{"formula": "monoclinic HfO2", "sg": "P21/c", "case": "interstitial N next to interstitial N, charge -1, spin 1/2, about Ci symmetry, nucleus: O with 4 Hf at 2.13 to 2.35 Å, 2.57 Å from the atom with the most spin, mean of 2 alike", "xc": "r²SCAN on HSE06 geometries", "quadrupole coupling eQVzz/h of ¹⁷O [MHz]": 0.54, "net spin on the atom (in its Voronoi cell) [electrons]": 0.002}
{"formula": "α-quartz SiO2", "sg": "P3221", "case": "P on Si's site next to a vacancy of O, charge 0, spin 1/2, about C1 symmetry, nucleus: O with 1 P at 1.60 Å and 1 Si at 1.63 Å, 3.13 Å from the atom with the most spin", "xc": "r²SCAN on HSE06 geometries", "quadrupole coupling eQVzz/h of ¹⁷O [MHz]": -7.17, "net spin on the atom (in its Voronoi cell) [electrons]": 0.014}